First-principles data

1. aqueous conversion of [La(HPO4)(H2O)8]⁺ (capped square antiprismatic, singlet, ligand bound by 1 phosphoryl O, protonated at phosphoryl O) to [La(HPO4)(H2O)7]⁺ (dodecahedral, singlet, ligand bound by 1 phosphoryl O, protonated at phosphoryl O), balanced by liquid water; ligand, in any protonation state: phosphate: PBE0-D3(BJ)/SMD//B3LYP-D4 with no outer waters (remark: not checked against measurements) standard Gibbs energy difference (products − reactants) at 25 °C -2.8 kJ mol⁻¹
2. aqueous conversion of [AgI(H2O)] (linear, singlet) to [AgI(H2O)2] (T-shaped, singlet), H₂O(l) used to balance the equation: LC-ωPBE-D3(BJ)/SMD//B3LYP-D4 with no outer waters (remark: not checked against measurements) standard Gibbs energy difference (products − reactants) at 25 °C 4.3 kJ mol⁻¹
3. aqueous conversion of [Cr(H2O)6]²⁺ (octahedral, quintet) to [Cr(H2O)5]²⁺ (square pyramidal, quintet), H₂O(l) used to balance the equation: ωB97M-V/SMD//B3LYP-D4 with no outer waters (remark: not checked against measurements) standard Gibbs energy difference (products − reactants) at 25 °C 4.2 kJ mol⁻¹
4. aqueous conversion of [Sc(HPO4)(H2O)5]⁺ (pentagonal bipyramidal, singlet, ligand bound by 2 phosphoryl O, protonated at phosphoryl O) to [Sc(HPO4)(H2O)6]⁺ (capped trigonal prismatic, singlet, ligand bound by 1 phosphoryl O, protonated at phosphoryl O), balanced by liquid water; ligand, in any protonation state: phosphate: r²SCAN-D4/SMD//B3LYP-D4 with no outer waters (remark: not checked against measurements) standard Gibbs energy difference (products − reactants) at 25 °C 4.9 kJ mol⁻¹
5. aqueous conversion of [RuO(OH)4] (distorted square pyramidal, singlet) to [RuO2(OH)2(H2O)] (trigonal bipyramidal, triplet), H₂O(l) used to balance the equation: PBE0-D3(BJ)/SMD//B3LYP-D4 with no outer waters (remark: not checked against measurements) standard Gibbs energy difference (products − reactants) at 25 °C 22.5 kJ mol⁻¹
6. aqueous conversion of [Zr(O2)(H2O)6]²⁺ (distorted dodecahedral, singlet, ligand bound by 2 O) to [Zr(HO2)(OH)(H2O)4]²⁺ (pentagonal bipyramidal, singlet, ligand bound by 1 O and 1 OH, protonated at coordinated O), balanced by liquid water; ligand, in any protonation state: peroxide: PBE0-D3(BJ)/SMD//B3LYP-D4 with no outer waters (remark: not checked against measurements) standard Gibbs energy difference (products − reactants) at 25 °C 2.9 kJ mol⁻¹
7. aqueous conversion of [Ti(C2H3O2)(OH)3(H2O)] (distorted octahedral, singlet, ligand bound by 2 carboxyl O) to [Ti(C2H3O2)(OH)3] (trigonal bipyramidal, singlet, ligand bound by 2 carboxyl O), balanced by liquid water; ligand, in any protonation state: acetate: LC-ωPBE-D3(BJ)/SMD//B3LYP-D4 with no outer waters (remark: not checked against measurements) standard Gibbs energy difference (products − reactants) at 25 °C 1.0 kJ mol⁻¹
8. aqueous conversion of [Si(C2H3NO2)(OH)3]⁻ (trigonal bipyramidal, singlet, ligand bound by 1 O on N and 1 carbonyl O) to [Si(C2H4NO2)(OH)4]⁻ (trigonal bipyramidal, singlet, ligand bound by 1 O on N, protonated at amide N), balanced by liquid water; ligand, in any protonation state: acetohydroxamate: ωB97M-V/SMD//B3LYP-D4 with 12 explicit outer waters and a learned potential's vibrations (remark: not checked against measurements; unsure by about 10 kJ/mol) standard Gibbs energy difference (products − reactants) at 25 °C 11.0 kJ mol⁻¹